At the r²SCAN+rVV10 level, CaLa3Bi4 (Pm-3m) shows an interband ε2 (3 eV) of 10 and an interband ε2 (5 eV) of 9.5. At the r2SCAN meta-GGA level, HfPdCuAl (#216) shows an interband ε2 (3 eV) of 11 and an interband ε2 (5 eV) of 13. According to r2SCAN meta-GGA, Cu3V4S8 (#8) has an interband ε2 (0.5 eV) of 17, an interband ε2 (0.75 eV) of 12, an interband ε2 (1 eV) of 11, an interband ε2 (1.25 eV) of 7.8, an interband ε2 (1.5 eV) of 7.5 and an interband ε2 (2 eV) of 9.0. At the r2SCAN meta-GGA level, WPd12 (#204) shows an interband ε2 (3 eV) of 18 and an interband ε2 (5 eV) of 6.0. According to r2SCAN meta-GGA, Cu4Ga3 (#148) has an interband ε2 (0.5 eV) of 93, an interband ε2 (0.75 eV) of 52, an interband ε2 (1 eV) of 47, an interband ε2 (1.25 eV) of 47, an interband ε2 (1.5 eV) of 38 and an interband ε2 (2 eV) of 26. According to r2SCAN meta-GGA, Ba7Al13 (P-3m1) has an interband ε2 (0.5 eV) of 57, an interband ε2 (0.75 eV) of 49, an interband ε2 (1 eV) of 37, an interband ε2 (1.25 eV) of 34, an interband ε2 (1.5 eV) of 25 and an interband ε2 (2 eV) of 20. At the r2SCAN meta-GGA level, Pd3Ag2Sn (#65) shows an interband ε2 (0.5 eV) of 48, an interband ε2 (0.75 eV) of 38, an interband ε2 (1 eV) of 32, an interband ε2 (1.25 eV) of 24, an interband ε2 (1.5 eV) of 19 and an interband ε2 (2 eV) of 15. According to r2SCAN meta-GGA, Ta4InAlC2 (#187) has an interband ε2 (3 eV) of 18 and an interband ε2 (5 eV) of 9.6. According to r2SCAN meta-GGA, DyCd3 (Cmcm) has an interband ε2 (3 eV) of 12 and an interband ε2 (5 eV) of 5.9. At the r2SCAN meta-GGA level, Ca2Cu4AgGe3 (#115) shows an interband ε2 (0.5 eV) of 75, an interband ε2 (0.75 eV) of 43, an interband ε2 (1 eV) of 25, an interband ε2 (1.25 eV) of 21, an interband ε2 (1.5 eV) of 19 and an interband ε2 (2 eV) of 10. According to r2SCAN meta-GGA, ScPd5Cu2 (#55) has an interband ε2 (0.5 eV) of 58, an interband ε2 (0.75 eV) of 45, an interband ε2 (1 eV) of 49, an interband ε2 (1.25 eV) of 39, an interband ε2 (1.5 eV) of 32 and an interband ε2 (2 eV) of 20. According to r2SCAN meta-GGA, CePtSi2 (#63) has an interband ε2 (0.5 eV) of 78, an interband ε2 (0.75 eV) of 48, an interband ε2 (1 eV) of 31, an interband ε2 (1.25 eV) of 24, an interband ε2 (1.5 eV) of 18 and an interband ε2 (2 eV) of 16.